Computed values

r²SCAN run on In11(CN2)3N9 (P31m) finished: net magnetization = 0.0 μ_B/atom
r2SCAN+rVV10 run on orthorhombic Cd3Hg2Se3S2 (C222) finished: net magnetization = 0.0 μ_B/atom
r2SCAN+rVV10 run on monoclinic AlCu4MnBa4 (P21/m) finished: net magnetization = 0.0 μ_B/atom
r²SCAN run on Co2RhIr (R3m) finished: net magnetization = 0.0 μ_B/atom
r²SCAN run on orthorhombic AlZnAsTe (Pmn21) finished: net magnetization = 0.0 μ_B/atom
r2SCAN+rVV10 run on ZnBe3Se4 (Pmn21) finished: net magnetization = 0.0 μ_B/atom
r²SCAN run on orthorhombic GaZn2O2N (Cmc21) finished: net magnetization = 0.0 μ_B/atom
r2SCAN+D4 run on GaTeI (Pnma) finished: net magnetization = 0.0 μ_B/atom
r²SCAN run on trigonal Zr2SrON2 (P-3m1) finished: net magnetization = 0.0 μ_B/atom
r2SCAN+rVV10 run on orthorhombic Sm(HSeO3)(SeO3)·2H2O (P212121) (remark: 4f moments left out) finished: net magnetization = 0.0 μ_B/atom
r²SCAN run on rhombohedral HfNa8O6 (R-3) finished: net magnetization = 0.0 μ_B/atom
r²SCAN run on tetragonal neodymium oxytungstate (I41/acd) (remark: 4f moments left out) finished: net magnetization = 0.0 μ_B/atom
r²SCAN run on trigonal La4O5Se (P-3m1) finished: net magnetization = 0.0 μ_B/atom
r2SCAN+rVV10 run on trigonal Nb2Na3O4 (P-3m1) finished: net magnetization = 0.0 μ_B/atom
r²SCAN run on Sr2Hf6N9 (P-31m) finished: net magnetization = 0.0 μ_B/atom
r²SCAN run on tetragonal Al4Zn7Cu2Li4Se16 (I-42m) finished: net magnetization = 0.0 μ_B/atom
r²SCAN run on rhombohedral Nb4Ir4Sr7NaO24 (R3) (remark: the magnetic order is undecided) finished: net magnetization = 0.0 μ_B/atom
r2SCAN+rVV10 run on hexagonal Ge2WN4 (P63/mmc) finished: net magnetization = 0.0 μ_B/atom
r2SCAN+rVV10 run on Ba2AgBiTe (P63/mmc) finished: net magnetization = 0.0 μ_B/atom
r²SCAN run on orthorhombic TiCuKS3 (Cmcm) finished: net magnetization = 0.0 μ_B/atom
r²SCAN run on ScPtAl (P-62m) finished: net magnetization = 0.0 μ_B/atom
r2SCAN+rVV10 run on triclinic MgInO5P (P-1) finished: net magnetization = 0.0 μ_B/atom
r2SCAN+rVV10 run on trigonal Bi2PtNi (P-3m1) finished: net magnetization = 0.0 μ_B/atom
r²SCAN run on rhombohedral Lu3As5O12 (R3) finished: net magnetization = 0.0 μ_B/atom
r²SCAN run on rhombohedral Al5Co3O12 (R3) finished: net magnetization = 0.0 μ_B/atom
r²SCAN run on hexagonal InLi6N3 (P63/m) finished: net magnetization = 0.0 μ_B/atom
r2SCAN+rVV10 run on Ca3AsN (Pnma) finished: net magnetization = 0.0 μ_B/atom
r²SCAN run on BaAg2TiS4 (I222) finished: net magnetization = 0.0 μ_B/atom
r2SCANh run on monoclinic Al8Bi22AgLaO48 (Pm) finished: net magnetization = 0.0 μ_B/atom
r²SCAN run on Zr2NbSi2 (P4/mbm) finished: net magnetization = 0.0 μ_B/atom
r2SCAN+rVV10 run on GeSi3 (Pmma) finished: net magnetization = 0.0 μ_B/atom
r2SCAN+U run on FeAsO3 (R-3) finished: net magnetization = 0.0 μ_B/atom